Simulation summary

Formula, Space group, Method, Result, observed
VO2, #14, r²SCAN, density 4.18 g/cm³; energy above competing phases 31 meV/atom; cohesive energy 6.06 eV/atom, "density 4.65 g/cm³ (specific gravity), cohesive energy 5.96 eV per atom (heats of formation)"
WRh3As5, #4, r²SCAN+rVV10, volume 16.4 Å³ per atom, -
NaCdAs, #189, r²SCAN, formation energy -0.46 eV per atom, -
FeCuAsI, P21/m, r²SCAN+rVV10, formation energy -0.04 eV per atom, -